DFT (LDA) predicts that YInSi2O7 (space group C2) (remark: doubtful: it includes the strain energy of another functional's geometry) has an energy of mixing from In2Si2O7 and Y2Si2O7 in the C2/m structure of 5.725 meV/atom.